First-principles data

Compound & Space group & Case & Theory & Remark & WF [eV] & experiment \\
\hline
RuIr(11-20) slab & P-6m2, no. 187 & 8.2 Å thick layer & PBE & - & 4.74 & - \\
CaPd2Ge2(100) slab & I4/mmm, no. 139 & 8.5 Å thick layer & PBEsol & - & 4.14 & - \\
Ag2GaSn(11-20) slab & P-6m2, no. 187 & 9.7 Å thick layer & r2SCAN & - & 4.28 & - \\
tetragonal WSi2 & I4/mmm & (001) surface, 7.8 Å film & PBE & - & 4.54 & WSi2 (I4/mmm): work function = 4.7 eV (approximate mid-value of reported values) \\
TaWO4 & Cmmm & (010) surface, 14.2 Å film & PBE & - & 4.91 & - \\
Au2Ag(010) slab & Immm, no. 71 & 8.2 Å thick layer & PBEsol & - & 4.85 & - \\
GeAsSe & - & gallium incorporated on the germanium sublattice (Ga_Ge) (site 2 of 2) in a sheet, sublattice concentration 1/8 & vdW-DF-cx & - & 5.70 & - \\
rock salt CdO(110) slab & - & 5.0 Å thick layer & r2SCAN+rVV10 & - & 4.91 & - \\
SrAg2(110) slab & Imma, no. 74 & 8.2 Å thick layer & AM05 & - & 2.69 & - \\
GeBi2Te4 & - & bromine incorporated on the tellurium sublattice (Br_Te) (next to 6 Bi) in a sheet, 25% Br-doped, at an in-plane biaxial strain of +3% & PBE & doubtful & 3.87 & - \\
MoN(11-20) slab & P63/mmc, no. 194 & 5.7 Å thick layer & PBEsol & - & 4.01 & MoN (phase not stated): work function = 5.33 eV (capacitor top electrode material) \\
Co2GeSi(001) slab & P21, no. 4 & 4.5 Å thick layer & r2SCAN & - & 4.64 & - \\
BaSi(100) slab & Cmcm, no. 63 & 9.9 Å thick layer & revPBE+D3(BJ) & - & 2.62 & - \\
lacunar spinel V4GaS8(001) slab & F-43m, no. 216 & 14.6 Å thick layer & PBE & - & 5.14 & - \\
Sb4S3Te3 & Cm & sheet, 3 layers & PBE+D3(BJ) & doubtful & 5.83 & - \\
Al2Ni(11-20) slab & P-3m1, no. 164 & 9.7 Å thick layer & PBE & - & 4.22 & - \\